[DFT-r2SCAN] InGaZnO4 (amorphous, low density, 5.53 g/cm³), O atom (bonded to 1 In, 1 Ga and 1 Zn; 3.44 Å from the defect) at an O vacancy holding one H (charge +1; as H on metal; the missing O was bonded to 1 Ga and 2 Zn; nearest metals Ga at 1.7 Å, Zn at 1.8 Å, Zn at 2.4 Å, Zn at 3.3 Å and Zn at 3.4 Å) (remark: such values missed their lab check; a learned potential made the glass): C_Q(¹⁷O) = 5.69 MHz, EFG tensor asymmetry = 0.22